Formula	Space group	Theory	Result
La2Pt4In3Si	P-4m2	r2SCAN	unscreened Drude plasma energy 4.15 eV; minimum unscreened ħω_p over polarizations 2.96 eV; lowest plasmon frequency 11.80 eV; localised surface plasmon Q factor (−ε_1/ε_2) for 633 nm light 0.31; solar absorptance of an opaque sample 40 %; daylight transmission at 10 nm thickness 34 %
Ca2LaScSe4	P2/m	r2SCAN+rVV10	unscreened Drude plasma energy 3.70 eV; minimum unscreened ħω_p over polarizations 3.05 eV; lowest plasmon frequency 11.20 eV; solar absorptance of an opaque sample 64 %; daylight transmission at 10 nm thickness 80 %; hyperbolic window width 0.00 eV
Rh5PdAl4	P4/mmm	r2SCAN	unscreened Drude plasma energy 4.11 eV; minimum unscreened ħω_p over polarizations 2.29 eV; lowest plasmon frequency 19.31 eV; localised surface plasmon Q factor (−ε_1/ε_2) for 633 nm light 0.30; solar absorptance of an opaque sample 40 %; daylight transmission at 10 nm thickness 27 %
Zr6IrN4	Cmcm	r2SCAN	unscreened Drude plasma energy 3.51 eV; minimum unscreened ħω_p over polarizations 2.24 eV; lowest plasmon frequency 15.09 eV; localised surface plasmon Q factor (−ε_1/ε_2) for 633 nm light 0.43; solar absorptance of an opaque sample 38 %; daylight transmission at 10 nm thickness 31 %
Ba2MgAu3Sb4	P-4m2	r2SCAN+rVV10	unscreened Drude plasma energy 3.91 eV; minimum unscreened ħω_p over polarizations 0.77 eV; lowest plasmon frequency 11.51 eV; solar absorptance of an opaque sample 51 %; daylight transmission at 10 nm thickness 27 %; hyperbolic window width 0.80 eV
La6Mg23Ru	Fm-3m	r2SCAN	unscreened Drude plasma energy 1.97 eV; lowest plasmon frequency 10.76 eV; localised surface plasmon Q factor (−ε_1/ε_2) for 633 nm light 0.70; solar absorptance of an opaque sample 30 %; daylight transmission at 10 nm thickness 24 %; average interband ε₂ between 800 and 2500 nm 56
ErRhSi	Pnma	r2SCAN	unscreened Drude plasma energy 3.04 eV; minimum unscreened ħω_p over polarizations 2.54 eV; lowest plasmon frequency 16.96 eV; solar absorptance of an opaque sample 50 %; daylight transmission at 10 nm thickness 29 %; hyperbolic window width 0.00 eV
NiPdAu	P4/nmm	r2SCAN	unscreened Drude plasma energy 6.30 eV; minimum unscreened ħω_p over polarizations 5.93 eV; localised surface plasmon Q factor (−ε_1/ε_2) for 633 nm light 0.63; solar absorptance of an opaque sample 28 %; daylight transmission at 10 nm thickness 25 %; hyperbolic window width 0.00 eV